DFT results

Calculations on layered perovskite Sr2TiO4 (Ruddlesden-Popper type) with Pb occupying 1 of the Sr sites in every 4 formula units (stress-free, space group Cm, the ideal Ruddlesden-Popper cell's axes a ≤ b) with GGA-PBEsol (remark: not checked against measurements; includes local shifts around the defects) yield a mean Ti polar displacement along the a axis of 0.000 angstrom, a site-averaged Ti polar displacement δ_b of 0.024 angstrom and an average Ti polar off-centering along c of 0.003 angstrom. With r2SCAN on HSE06 geometries, we obtain for C on Si's site next to interstitial C in diamond cubic Si (Fd-3m) (charge -1, spin 1/2, about C2v symmetry, nucleus: Si with 1 C at 1.89 Å and 3 Si at 2.35 to 2.42 Å, 1.89 Å from the atom with the most spin, mean of 2 alike) (remark: the isotropic part lacks core polarization) an isotropic HFCC of ²⁹Si of 33.7 MHz and an anisotropic ²⁹Si hyperfine constant b (A∥ = a + 2b) of -0.88 MHz.